Computed values

Formula; Space group; System; Method; Calculated E_gap [eV]
ScInTeSe; Pm; 1 + 1 superlattice; r2SCAN; 0.00